DFT results

Within HSE06 on r2SCAN+rVV10 geometries, antipolar orthorhombic (Pbca) Hf0.5Zr0.5O2 with Gd on 12.5% of the cation sites, Ti on 6.25% of the cation sites and compensating vacancies on 3.12% of the O sites (stress-free, one quasi-random Hf13Zr13Gd4Ti2O62 cell) (remark: not checked against measurements; the polar phase is strongly distorted; 4f levels left out) is found to have a ΔE$_{HOMO}$ relative to the polar Pca2_1 phase, aligned at the anions of -0.02 eV and an anion-aligned conduction band edge, with the polar Pca21 phase's conduction band edge as zero of -0.17 eV.
a freestanding (011)-oriented antipolar Pbca ZrO$_2$ thin film with a thickness of 7 cation layers (clean slab, indexed to a 10.1 × 5.3 × 5.1 Å bulk cell) was studied in LDA on r2SCAN+rVV10 geometries (remark: not checked against measurements), where its surface energy γ (mean of both faces) equals 1.88 J/m², its total energy relative to the bulk m-phase (P21/c) equals 645.0 meV per cation, its energy of the parent bulk crystal relative to the bulk monoclinic (P21/c) phase equals 26.4 meV per cation and its magnitude of the vacuum-level offset between the two faces equals 0.00 eV.
the reaction Ni(acac)2(g) + SiH2Cl2(g) → NiSi(s) + 3 C2H2(g) + 4 CO(g) + 4 H2(g) + 2 HCl(g) (acac: acetylacetonate) was studied in CCSD(T) with measured sublimation enthalpies and rev-vdW-DF2's formation energy of the solid, where its change in enthalpy on reaction, ΔH, at 298 K equals 10.50 eV.
A loss peak (mostly the Ge-H stretch of GeH bonded to three Si) in the infrared difference spectrum (after less before, reacting groups only, field normal to the surface, 20 cm-1 line width) of the step Cl* + H* → HCl(g) (at neighbouring atoms of two dimers in one row (Ge-Cl and Ge-H)) on otherwise adsorbate-free Si(001)(2×1) (simulation cell of 2.4 nm²) was studied in r2SCAN+rVV10 (remark: not checked against measurements; this method's intensities are noisy on Si and Ge, and weak ones by twofold or more; the product may have lower forms), where its per-cell reduction in infrared intensity I$_{IR}$, from peak height as a single-line equivalent equals 15 km/mol.
Within RPBE ΔSCF on r2SCAN+rVV10 geometries, a Cl atom (bonded to 3 Mo of the surface) of reacted TaCl5 (split into Cl4Ta (on Mo and O) and Cl (on Mo)) on Mo(110) with one threefold-site O atom per two top-layer Mo atoms (2×1 periodicity) (at a coverage of 0.89/nm²) (remark: its lab check passed, but had no case like this; other products may be lower) is found to have an E$_B$(Cl 2p3/2) (E$_F$ = 0, calibrated to one experimental line) of 198.94 eV.
the loss of Cl⁻ from Si$_2$H$_5$Cl on gas-phase electron attachment to leave neutral Si$_2$H$_5$ (parent molecule: chlorodisilane) was studied in CCSD(T)//ωB97X-D3(BJ) (remark: not checked against measurements), where its 0 K thermochemical threshold energy equals 0.96 eV.
the loss of one H atom from adsorbed NH$_2$N to the Ir(111) surface, leaving NHN* and H* was studied in optB88-vdW//rev-vdW-DF2 (remark: not checked against measurements), where its reaction energy with each species adsorbed separately equals -0.04 eV.
Within r2SCAN with an RPA correction, the (0001) intrinsic stacking fault with ...ABABCACA... stacking in hexagonal GaP (gallium monophosphide) [P6$_3$mc, no. 186] is found to have a planar fault energy of -47.8 mJ/m².